Simulation summary

AcNaTe₂(11-20) (space group R-3m), d_slab = 4.7 Å by DFT (PBEsol) => calculated min. direct gap 2.330 eV